DFT results

HSE06 (relaxed in HSE06) gives N on O's site in amorphous InGaZnO4 of low density (5.24 g/cm³) (at an O site originally bonded to Ga at 1.87 Å, In at 2.11 Å, In at 2.15 Å) (remark: a learned potential made the glass; not checked against measurements, and a related check on crystals missed; one site in one model) an effective correlation energy U of -0.38 eV. HSE gives an interstitial O2 molecule in amorphous In-Ga-Zn oxide (In:Ga:Zn = 1:1:2) (at a site beside a void where it rests at charge 0 as a triplet O2 molecule, with O bonded to no metal, and O bonded to Zn at 2.46 Å) (remark: a learned potential made the glass; not checked against measurements, and a related check on crystals missed; one site in one model) an effective correlation energy U of 0.05 eV. HSE predicts that substitutional N on the O site in amorphous In-Zn-O (In:Zn = 5:1) (at an O site originally bonded to In at 2.09 Å, In at 2.14 Å, In at 2.19 Å) (remark: a learned potential made the glass; not checked against measurements, and a related check on crystals missed; a single hole may be bound too weakly; one site in one model) has an effective correlation energy U of -0.36 eV. DD-PBE0 predicts that interstitial O2 in a-Ga2O3 (at a site beside a void where it rests at charge 0 as a triplet O2 molecule, with O bonded to no metal, and O bonded to no metal) (remark: a learned potential made the glass; not checked against measurements, and a related check on crystals missed; one site in one model) has an effective correlation energy U of -1.52 eV. HSE predicts that substitutional N on the O site in amorphous Ga-Zn-O (Ga:Zn = 1:5) (mean over 3 sites with 1 Ga + 2 Zn around the replaced O) (remark: a learned potential made the glass; not checked against measurements, and a related check on crystals missed; a single hole may be bound too weakly) has an effective correlation energy U of 0.26 eV. HISS predicts that oxygen vacancy near the a-SiO2/a-InGaZnO4 interface (2.2 Å into the amorphous InGaZnO4 from interface 1, at a site bonded to 1 Ga + 1 In + 1 Zn) (remark: one site in one model; a lower structure may be missing; the same calculation in HSE06 missed its lab check) has an effective correlation energy U (charge +1) of -1.61 eV. r²SCAN predicts that O_i in a-In-Ga-Zn-O (In:Ga:Zn = 1:3:2) (at a site where it rests at charge 0 as a peroxide ion, with O bonded to Zn at 2.06 Å, In at 2.16 Å, Zn at 2.17 Å, and O bonded to Zn at 1.94 Å, Zn at 1.99 Å) (remark: a learned potential made the glass; not checked against measurements, and a related check on crystals missed; a single hole may be bound too weakly; one site in one model) has an effective correlation energy U of 0.09 eV. HSE predicts that a Si dangling bond backed by two O and one Si near the SiO2/Si(110) interface (1.4 Å into the amorphous SiO2 from interface 1) (remark: one site in one model; this method missed its lab check) has an effective correlation energy U (charge 0) of 0.92 eV. HSE predicts that an O vacancy near the interface of amorphous SiO2 on β-Ga2O3(-201) (1.4 Å into the amorphous SiO2 from interface 1, at a site bonded to 2 Si) (remark: one site in one model; not converged with the cell's size; this method missed its lab check) has an effective correlation energy U (charge +1) of -1.50 eV. HISS predicts that an interstitial O2 molecule in amorphous In-Ga oxide (In:Ga = 2:1) (at a site beside a void where it rests at charge 0 as a triplet O2 molecule, with O bonded to In at 2.40 Å, and O bonded to In at 2.63 Å) (remark: a learned potential made the glass; not checked against measurements, and a related check on crystals missed; one site in one model) has an effective correlation energy U of 1.42 eV. HSE gives interstitial molecular O2 in amorphous In-Ga-Zn-O with In:Ga:Zn of 3:2:1 (at a site beside a void where it rests at charge 0 as a triplet O2 molecule, with O bonded to no metal, and O bonded to In at 2.39 Å) (remark: a learned potential made the glass; not checked against measurements, and a related check on crystals missed; one site in one model) an effective correlation energy U of 0.26 eV. HISS gives an O vacancy near the interface of monoclinic HfO2 with its (001) face on amorphous SiO2 (6.2 Å into the amorphous SiO2 from interface 2, at a site bonded to 2 Si) (remark: one site in one model; includes a wider rearrangement of the stack; not converged with the cell's size; the same calculation in HSE06 missed its lab check) an effective correlation energy U (charge +1) of -1.07 eV.